When cubic Nb3Pt(111) grown on hexagonal Ru7B3(0001) is calculated with r2SCAN+rVV10, the W_sep is 6.09 J/m², the minimum distance across the interface d_min is 2.50 Å and the work function difference (Nb3Pt minus Ru7B3) is -0.79 eV.